Computed values

A surface Cu atom (bonded to 9 Cu, and to C of the adsorbate; 0.1 Å above the adsorbate-free surface's top heavy atom; one of 3 alike) beside the adsorbed product of the step CoCp(CO)2 → Co(C5H5)(CO)* + CO* on uncovered (111) face of copper (coverage = 1.14/nm2) was studied in RPBE ΔSCF on r2SCAN+rVV10 geometries (remark: its lab check passed, but had no case like this; not fully relaxed in its magnetic state; the product may have lower forms), where its Cu 2p3/2 core-level binding energy relative to EF (calibrated against one experimental peak) equals 933.02 eV and its Cu 2p3/2 BE shift from the substrate signal equals 0.21 eV.